First-principles data

At the rVV10 level, monoclinic Hf2NbSnS8 [P2/m] (uniaxial strain ε = -2% along [001]) shows a near-Fermi-level density of states (DOS, window half-width ≈ 0.4 eV) of 0.283 states/eV per atom, a strain energy of 3.134 meV/atom and a uniaxial stress (+ tensile, − compressive) of -2.189 GPa. According to GFN1-xTB (tight binding), orthorhombic InGa4AlAs6 [Pmm2] (remark: without LO-TO splitting) has a highest optical phonon frequency at Γ of 348 cm-1.